DFT results

The (20-1) facet of Sr2PtSn2 (C2/m, No. 12) (outermost layer Sr, subsurface Sr and Sn) was studied in r²SCAN, where its surface energy equals 0.48 J/m2.

Cr_Al in α-Al2O3 (R-3c, No. 167) (in the growth environment that most promotes this defect) was studied in r²SCAN with HSE06 band edges (remark: further charges may be stable), where its formation energy with Fermi level at valence band top (charge +2) equals -2.54 eV, its formation energy with Fermi level at valence band top (charge +1) equals -1.68 eV, its formation energy with Fermi level at valence band top (charge 0) equals 0.29 eV, its formation energy with Fermi level at valence band top (charge -1) equals 6.69 eV and its formation energy with Fermi level at valence band top (charge -2) equals 14.54 eV.

CaPtP (Pmc2_1, No. 26) was studied in r²SCAN, where its energy of formation equals -1.29 eV/atom.

Interstitial H in SrCaSe2 (P4/nmm) was studied in r²SCAN+rVV10 with HSE06 band edges, where its transition level above valence band (+1/-1) equals 1.62 eV and its transition level below conduction band (+1/-1) equals 1.38 eV.

Within DD-RSH-CAM, N_S in AgCd2AlS4 (I-42m, No. 121) is found to have a transition level above valence band (0/-1) of 1.25 eV and a transition level below conduction band (0/-1) of 1.88 eV.

Within r²SCAN+rVV10, the (101) facet of AgIn3As2Se2 (P-4m2, No. 115) (outermost layer Ag, subsurface Se) is found to have a work function of 4.95 eV.

Within r²SCAN, the (010) facet of mullite-type Al5O6(BO3) (outermost layer Al, subsurface half a layer of O, B, half a layer of O and 2 Al, from the bulk band edges) is found to have an ionization energy of 8.36 eV.

Within r²SCAN, the (101) facet of stannite-type CuZn2GaSe4 (outermost layer half a layer of Cu, subsurface Se) is found to have a tensile surface stress averaged over directions of -0.1 N/m.

The (102) facet of diaboleite (Pb2Cu(OH)4Cl2) (outermost layer Pb, subsurface 2 O and, on the other side, outermost layer 2 H, subsurface Cl) was studied in r²SCAN+rVV10, where its mean surface energy equals 0.49 J/m² and its mean tensile surface stress averaged over directions equals 0.1 N/m.

Cr_Bi in Ca2BiGaO6 (P2_1/c, No. 14) was studied in r²SCAN with HSE06 band edges, where its transition level above valence band (+2/+1) equals 1.16 eV, its transition level below conduction band (+2/+1) equals 1.59 eV, its transition level above valence band (+1/0) equals 1.81 eV, its transition level below conduction band (+1/0) equals 0.94 eV, its transition level above valence band (0/-1) equals 2.26 eV and its transition level below conduction band (0/-1) equals 0.49 eV.

Within HSE06, the (010) surface of BaSb2B4O12 (C2/c) (ending in 2 O over Ba (out of BaB2), 2 B (out of BaB2), 2 O and 2 O, from the bulk band edges) is found to have an ionization energy of 9.53 eV.

Within r²SCAN with HSE06 band edges, V_Ca in Ca5Si2N6 (C2/m, No. 12) (Wyckoff site 4h, x = 0, y = 0.24, z = 0.5) is found to have a zero phonon line (electron capture at charge -1) of 2.83 eV, a relaxation energy (electron capture at charge -1) of 0.70 eV, a mean phonon energy (electron capture at charge -1) of 65 meV, a lower bound on the Huang Rhys factor (electron capture at charge -1) of 10.7, a classical barrier to nonradiative capture (electron capture at charge -1) of 1.63 eV and an emission peak if radiative (electron capture at charge -1) of 2.13 eV.